{"formula": "monoclinic CsAlSe3 (cesium aluminum selenide)", "sg": "Cc", "case": "+0.8% biaxial strain in the (001) plane", "xc": "GGA-PBEsol", "remark": "doubtful: two programs disagree under PBEsol", "volume [Å³/atom]": 33}